MACE-MPA-0 (machine-learned potential) predicts that Co3Ni4Cu (P3m1, no. 156) (biaxial ε∥ = -3%, (10-10) plane) has a volume of 10.7 Å^3/atom.

PET-OMAD-S (machine-learned potential) predicts that Sn2SiGeSe8 (P-1) has a volume of 24.3 Å^3/atom.